DFT results

1. SnGe (#187): r²SCAN (remark: without LO-TO splitting) maximum zone-center phonon frequency (no LO-TO splitting) 262 1/cm